Calculated properties

r2SCAN molecular dynamics predicts that the recoil ejection of Mo from the surface of pristine Mo(100) after an uptake of 5.1 N atoms nm⁻² (Mo kicked along the outward surface normal with 7.589 eV, bonded by 9 Mo-Mo and 2 Mo-N bonds, 0.44 Å beneath the topmost atom, 0.79 nm² supercell, T = 0 K, single trajectory) has a normal component of the Mo kinetic energy after 188.15 fs of 0.34 eV and a normal component of the Mo kinetic energy after 261.13 fs of 0.17 eV.